Calculated properties

According to PET-MAD-S 1.6 (machine-learned potential), Ta₂WTe₃S₃ (#8) (remark: doubtful: it includes the strain energy of another functional's geometry) has a ΔE_mix vs. C2/m Ta₂WTe₆ and C2/m Ta₂WS₆ of 9.326 meV/atom.